Simulation summary

body-centered cubic Ir by GGA-PBE => net spin moment 0.6 μB per atom